DFT results

r2SCAN+rVV10 predicts that orthorhombic La2 Ni1 Sb1 (space group Pnma, No. 62) has a calculated density of 6.90 g/cc, a decomposition energy ΔE$_d$ (compound minus competing phases) of -19 meV per atom, a cohesive energy per atom of 4.95 eV/atom and a density of states at the Fermi level of 0.29 per eV per atom.
r2SCAN+rVV10 predicts that the (010) surface of monoclinic Al1 Mg1 O4 Sc1 (space group C2/m, No. 12) has a VBM depth below vacuum (semi-local functional) of 5.93 eV and a semilocal EA of 0.89 eV.
r2SCANh gives GaNbO4 (space group C2/m) a formation enthalpy of -2.59 eV/atom.
r2SCAN+rVV10 predicts that Bi2GeTe4 (space group R-3m) has an energy barrier for interlayer sliding of 2.32 meV/Å^2 and a sliding barrier ΔE$_{slide}$ (larger value if there are two inequivalent gaps) of 2.32 meV/Å^2.
r2SCAN+rVV10 predicts that olivine-type Mg$_2$GeSe$_4$ has a shear modulus of elasticity of 26 GPa and a modulus of elasticity of 67 GPa.
r²SCAN predicts that tetragonal Ge1 Pt2 (space group I4/mmm, No. 139) has a calculated density of 15.42 g/cc, a decomposition energy ΔE$_d$ (compound minus competing phases) of -33 meV per atom, a cohesive energy per atom of 5.51 eV/atom and a density of states at the Fermi level of 0.25 per eV per atom.
r²SCAN gives monoclinic Cr3 Ni7 (space group C2/m, No. 12) a formation enthalpy of 0.03 eV/atom.
r2SCAN+rVV10 predicts that rhombohedral Mg1 Zr2 (space group R-3m, No. 166) has a bulk elastic modulus of 73 GPa.